monoclinic Ca₄Mg₂As₂BiSb [Cm]
functional: DFT-r2SCAN
CBM effective mass: 0.33 m0

monoclinic BiSeI (bismuth selenoiodide) [P2₁/m], biaxially strained by -1% in the (100) plane
functional: mBEEF
CBM effective mass: 0.28 m0

tetragonal CS₂ (carbon disulfide) [P4₂/mnm]
functional: DFT (LDA)
CBM effective mass: 0.83 m0

triclinic C₈H₉NOS [P1̄], P = 1.5 GPa
functional: r2SCAN+D3(BJ)
remark: doubtful
CBM effective mass: 4.06 m0

6H-SiC [P63mc], +5.4% shear strain between [11-20] and [1-100]
functional: DFT-PBEsol
remark: doubtful: the result may have an error that comes from the set-up or the analysis
CBM effective mass: 0.41 m0
experiment: unstrained SiC (6H, P63mc): electron mass = 0.61 m_e

perovskite MgGeO3 [Pnma]
functional: mBJ
CBM effective mass: 0.47 m0

triclinic C₁₆H₁₁N₃ [P1̄], P = 2 GPa
functional: HLE16
remark: doubtful
CBM effective mass: 9.32 m0

monoclinic C₅H₅Cl₃Ti [P2₁/m], P = 0.5 GPa
functional: DFT-r2SCAN
remark: doubtful
CBM effective mass: 4.25 m0

triclinic WSCl₄ (tungsten thiotetrachloride) [P1̄]
functional: HSE06+D3(BJ)
CBM effective mass: 3.37 m0

monoclinic C₁₀H₄Br₄N₂ [Cc], P = 6 GPa
functional: rVV10
remark: doubtful: the cell isn't fully relaxed
CBM effective mass: 2.07 m0

trigonal ZnCd₂S₂Se [P3m1], P = 3 GPa
functional: WC
CBM effective mass: 0.10 m0

orthorhombic C₂N₂S₃ [Pnma]
functional: optPBE-vdW
CBM effective mass: 0.87 m0

triclinic MnTiF₆ (manganese hexafluorotitanate) [P1̄], biaxially strained by -2% in the (010) plane
functional: BLYP
remark: doubtful
CBM effective mass: 3.16 m0

tetragonal Zn₂PbMgSe₄ [I4̄2m]
functional: DFT (LDA)
CBM effective mass: 0.65 m0

monoclinic C₇H₃IN₄ [P2₁], P = 4.5 GPa
functional: r2SCAN+D3(BJ)
remark: doubtful
CBM effective mass: 3.05 m0

orthorhombic Li₂O (lithium oxide) [Pnma], uniaxially strained by +1.5% along [001]
functional: DFT-HSE06
remark: doubtful: the differences between the cells may be largely numerical noise or rounding
CBM effective mass: 0.76 m0

monoclinic HgAu₂SiS₃Se [Cm]
functional: DFT-PBEsol
remark: doubtful: the gap is so narrow that the bands may be inverted
CBM effective mass: 0.29 m0

trigonal VCaAsO₆ [P312]
functional: MGGAC
CBM effective mass: 1.18 m0

MgBi2O4 [C2/m], at 4.5 GPa
functional: DFT-r2SCAN
CBM effective mass: 0.72 m0

orthorhombic HfAg₂Cs₂Se₄ [C222]
functional: DFT (LDA)
CBM effective mass: 0.29 m0

tetragonal ReRbCsO₄ [I4̄]
functional: DFT-r2SCAN
CBM effective mass: 1.77 m0

cyclododecasulfur (sulfur), P = 3 GPa
functional: r2SCAN+D3(BJ)
CBM effective mass: 0.50 m0

triclinic C₁₄H₁₈Br₂N₂Pd [P1̄], P = 2 GPa
functional: rVV10
remark: doubtful
CBM effective mass: 4.83 m0

monoclinic AuAg₂K₃As₂ [P2₁/m]
functional: DFT-r2SCAN
CBM effective mass: 0.27 m0